LDA run on monoclinic BiAg₃Te₄ [C2/m], neutral Ag_{Te} center (next to 5 Ag and 1 Bi), 24-atom cell, from the pure elements (remark: doubtful: it includes the strain energy of another functional's geometry) finished: formation energy = 1.54 eV
PBEsol run on tetragonal CuRb₂F₅ [P4/mmm], neutral V_{Rb} center, 32-atom cell, from the pure elements finished: formation energy = 5.74 eV